First-principles data

Crystal & Symmetry & Case & Functional & Remark & net magnetization [μ_B/atom] \\
\hline
tetragonal Rb₂VF₄ & I4/mmm & +1% biaxial strain parallel to (001), zero out-of-plane strain & HSE06 & - & 0.00 \\
trigonal Er₂O₂S & P3̄m1 & - & HSE06 & - & 1.20 \\
tetragonal Ir₂FeNi & I4̄m2 & - & HSE06 & - & 1.11 \\
orthorhombic CoCu₅ & Cmmm & - & r2SCAN+SOC & - & 0.29 \\
AgMn2InTe4 & I-42m & -1.5% biaxial strain in the (001) plane & LDA & - & 0.00 \\
cubic CoGa & P2₁3 & - & LDA & - & 0.00 \\
trigonal TiMo₃S₅Se₃ & P3m1 & keeping the TiSn₃S₅Se₃ lattice & optB86b-vdW & - & 0.33 \\
monoclinic Hf₂TaMoS₄Se₄ & C2/m & - & LDA & not the ground state & 0.00 \\